HSE06-D3(BJ)//r²SCAN+rVV10 predicts that the reaction GaCl(g) → GaCl* (adsorption of a growth species) on clean silicon (001) surface with a 2×1 reconstruction (2.36 nm² slab cell) (remark: not checked against measurements) has an energy of adsorption (negative when energetically favourable) of -1.67 eV.
HSE06-D3//r²SCAN+rVV10 gives GaN(0001) with three F for every four top Ga atoms and adsorbed AlCl3 (intact molecule, surface coverage 0.95 nm^-2) (remark: not checked against measurements; partly dissociated, with a bond stretched by over 18%; the slab has an unscreened polarization field; at best metastable, as a reacted form is lower in r2SCAN+rVV10; a bond of the surface opens) an E_ads (vs. ½ Al2Cl6) of -2.98 eV.